Calculated properties

compound & system & theory & remark & ground-state QTAIM charge of Pt [e] & Bader charge of Pt with the core hole (hole charge included) [e] \\
\hline
uncovered (111) face of platinum & surface Pt atom (bonded to 9 Pt, and to N and Ti of the adsorbate; 0.2 Å above the adsorbate-free surface's top heavy atom; one of 2 alike) beside the adsorbed product of the step Ti(NMe2)4 → Ti(NMe2)3* + NMe2*, adsorbed at a surface density of 0.94 × 10¹⁴ per cm² & r2SCAN on r2SCAN+rVV10 geometries & the program warned about the relaxation's electronic state; the product may have lower forms & 0.01 & 0.06 \\